Simulation summary

We ran r²SCAN on AuHf2(PO4)3 (C2) and found that its bulk modulus is 112 GPa.
When Na$_{3}$Ni$_{2}$TaO$_{6}$ (No. 12) is calculated with r²SCAN+U+rVV10, the electrons' least distance to the next band, among the states near their edge is 0.06 eV, the electron mass in the lightest direction is 2.10 mₑ, the electron mass in the heaviest direction is 16.78 mₑ, the distance from the electrons' edge to the other spin's is 0.17 eV, the electrons' distance to the next band at their edge is 0.25 eV and the holes' least distance to the next band, among the states near their edge is 0.08 eV.
We ran r²SCAN on Ta$_{12}$Nb$_{3}$Hg$_{3}$N$_{7}$ (No. 12) and found that its magnetic moment is 0.0 μB/atom.
We ran r²SCAN+rVV10 on SrTaCN (No. 129) and found that its volume is 16 Å³/atom.